Simulation summary

[DFT-r2SCAN] Mg2Ti3O8 (P63mc): n-type DOS effective mass = 7.9 m₀, electron effective density of states (Nc) at 300 K = 5.6e+20 cm^-3, E_CB2 − E_CB1 = 0.00 eV, hole effective mass = 6.1 m₀, hole DOS effective mass = 18 m₀, N_v at 300 K = 1.9e+21 cm^-3
[DFT-r2SCAN] BaNiIr2 (R3m) (remark: metallic, and in good metals electrons carry most of the heat): B/G = 2.78, v_l = 3.77 km s⁻¹, transverse sound velocity = 1.86 km s⁻¹, mean sound speed = 2.09 km s⁻¹, Θ_D = 220 K, minimum phonon thermal conductivity = 0.52 W/(m·K)
[r²SCAN+rVV10] TlBaPS4 (P21/m): C46 = -0.6 GPa
[r²SCAN+U] Na2FeF6 (I4/mmm): saturation magnetisation μ_0M_s = 0.42 T